{"formula": "YRh2B2C", "sg": "I4/mmm", "xc": "r2SCAN meta-GGA", "electron phonon coupling lambda": 0.39, "three lowest branches share of lambda [%]": 27, "superconducting temperature [K]": 0.35, "superconducting temperature anisotropic [K]": 0.63, "superconducting temperature by McMillan's formula [K]": 0.41, "superconducting temperature by Allen and Dynes formula [K]": 0.42}
{"formula": "ordered Mg0.75Zn0.25O", "sg": "Cm", "xc": "r2SCAN meta-GGA", "largest longitudinal e [C/m²]": 1.70, "largest longitudinal d [pC/N]": 23.3, "largest shear d [pC/N]": 27.2, "size of hydrostatic d [pC/N]": 4.2, "largest longitudinal g [mV m/N]": 201, "largest thickness coupling k2 [%]": 22.6}
{"formula": "YOS", "sg": "Cmce", "case": "at 600 K", "xc": "r2SCAN meta-GGA", "lattice thermal conductivity within one 100 nm grain (a) [W/(m K)]": 1.4, "lattice thermal conductivity within one 100 nm grain (b) [W/(m K)]": 3.9, "lattice thermal conductivity within one 100 nm grain (c) [W/(m K)]": 3.6}
{"formula": "MgHg2Se3", "sg": "Imm2", "xc": "r2SCAN+rVV10", "highest phonon frequency [cm-1]": 300, "highest longitudinal phonon frequency at gamma [cm-1]": 300}
{"formula": "MnGa4O8", "sg": "C2/m", "case": "temp. 600 K", "xc": "r2SCAN+U", "lattice thermal conductivity within one 100 nm grain (a) [W/(m K)]": 3.4, "lattice thermal conductivity within one 100 nm grain (b) [W/(m K)]": 9.3, "lattice thermal conductivity within one 100 nm grain (c) [W/(m K)]": 4.2}
{"formula": "AgMg2GaTe4", "sg": "I-42m", "xc": "r2SCAN with spin–orbit coupling", "undoped Seebeck coefficient (900 K) [μV/K]": -378}
{"formula": "Sr(SCN)2", "sg": "C2/c", "xc": "r2SCAN meta-GGA", "hole Frohlich coupling": 5.70, "mean longitudinal polar phonon [meV]": 26}
{"formula": "Mg2ScTaO6", "sg": "R3", "xc": "r2SCAN meta-GGA", "mean phonon frequency (Mg) [cm-1]": 323, "mean phonon frequency (Sc) [cm-1]": 291, "mean phonon frequency (Ta) [cm-1]": 179, "mean phonon frequency (O) [cm-1]": 452}